Simulation summary

According to HSE, the (112̄0) surface of trigonal Co₂Cu₂In₃Sb₃ (space group No. 156) (slab thickness = 6.2 Å) has a theoretical energy gap of 0.00 eV.

According to HSE12s, the (100) surface of orthorhombic GaNi₂Y₂ (space group No. 71) (slab thickness = 4.1 Å) has a theoretical energy gap of 0.00 eV.

According to HSE, the (100) surface of tetragonal Zn₂CdMgO₄ (space group No. 119) (slab thickness = 8.8 Å) has a theoretical energy gap of 2.07 eV.

According to r²SCAN-L, rhombohedral GaAg₂Ca (space group No. 166) has a theoretical energy gap of 0.00 eV.

At the HSE level, the (110) surface of tetragonal TaY₄N₅ (space group No. 79) (slab thickness = 21.1 Å) shows a theoretical energy gap of 0.00 eV.

At the MS0 level, the (100) surface of tetragonal ZnAu₂Ca₂ (space group No. 127) (slab thickness = 3.7 Å) shows a theoretical energy gap of 0.00 eV.

According to HSE03, the (100) surface of BaMgPtGe2 (space group I-4m2) (6.6 Å film) has a theoretical energy gap of 0.00 eV.

According to HISS, the (110) surface of tetragonal Pd₈Te (space group No. 139) (slab thickness = 11.7 Å) has a theoretical energy gap of 0.00 eV.

At the HSE level, tetragonal CaCs₂I₂Cl₂ (space group No. 139) shows a theoretical energy gap of 4.98 eV.

At the HSE level, the (112̄0) surface of rhombohedral Rh₄TiMg₃ (space group No. 166) (slab thickness = 4.3 Å) shows a theoretical energy gap of 0.00 eV.

According to r²SCAN, the (110) surface of CsZnInP2 (space group C2/m) (11.9 Å film) has a theoretical energy gap of 0.99 eV.

According to r²SCAN, the (11-20) surface of NbCoGe (space group P63mc) (6.0 Å film) has a theoretical energy gap of 0.00 eV.

At the HSE level, a slab model of the (010) surface of NbTa₂AsP₂ (~15 Å thick ({10-10} of the parent hexagonal lattice)) shows a theoretical energy gap of 0.00 eV.

At the HSE level, the (11-20) surface of K3LaBr6 (space group R-3) (12.4 Å film) shows a theoretical energy gap of 4.77 eV.

According to HSE, the (11-20) surface of Ga5N2PAs2 (space group R3m) (7.3 Å film) has a theoretical energy gap of 1.67 eV.

According to HSE, monoclinic Al₃CuAg₄ (space group No. 10) has a theoretical energy gap of 0.00 eV.